Calculated properties

At the r2SCAN+D4 level, Na3TeF (Pm-3m) (+3.6% uniaxial strain along [111]) shows a strain energy of 4.425 meV per atom and an axial stress under uniaxial loading (tensile positive) of 1.921 GPa.
According to PET-OMAD-S (machine-learned potential), tetragonal AsB3N2 (I-4m2, tetragonal) (-3.6% uniaxial strain along [001], other dimensions held) has a strain energy of 17.08 meV per atom and an axial stress under uniaxial loading (tensile positive) of -18.44 GPa.
According to PET-OMAD-S (machine-learned potential), LaSc2Ga3 (P4/mmm) (+1.6% biaxial strain in the (001) plane, other dimensions held) has a strain energy of 4.464 meV per atom and a ⟨σ_∥⟩ (tension positive) of 2.135 GPa.
According to OFR2, hafnon (hafnium silicate) (+2% biaxial strain in the (100) plane, other dimensions held) has a strain energy of 15.16 meV per atom and a ⟨σ_∥⟩ (tension positive) of 11.25 GPa.